First-principles data

We ran r2SCAN+rVV10 on a vacuum-separated HfO2 (-101) slab containing 8 cation layers and constructed from the monoclinic structure (space group P21/c) (NH3 uptake: 1 per 35 Å² per face) (remark: the same calculation in HSE06 missed its lab check; sensitive to the arrangement of H; the k-mesh can miss a band edge) and found that its ionisation energy (from the bulk band edge, face with the higher vacuum level) is 6.39 eV and its ionisation energy (from the bulk band edge, face with the lower vacuum level) is 5.60 eV. We ran one-shot HSE06 on r2SCAN+rVV10 orbitals and geometries on a free-standing ZrO2 slab (parent phase: polar orthorhombic Pca21, orientation: (111), cation layers: 5) (polar c axis, 1 O replaced by N on the positive surface and 1 by F on the negative surface per 46 Å² cell) (remark: not checked against measurements; the k-mesh can miss a band edge) and found that its ionisation energy (polarization's positive face) is 7.32 eV, its ionisation energy (polarization's negative face) is 7.63 eV, its electron affinity (polarization's positive face) is 2.06 eV, its electron affinity (polarization's negative face) is 2.37 eV and its computed band gap (counting any surface states) is 5.27 eV. When a vacuum-separated Hf0.5Zr0.5O2 (111) slab containing 5 cation layers and constructed from the monoclinic structure (space group P21/c) (Hf and Zr ordered in alternating planes, 4 × (O → 2 F) per face per 49 Å² surface cell) is calculated with r2SCAN+rVV10 (remark: not checked against measurements; the k-mesh can miss a band edge), the ionisation energy (face with the higher vacuum level) is 9.90 eV, the ionisation energy (face with the lower vacuum level) is 9.70 eV, the electron affinity (face with the higher vacuum level) is 5.51 eV, the electron affinity (face with the lower vacuum level) is 5.31 eV and the computed band gap (counting any surface states) is 4.39 eV.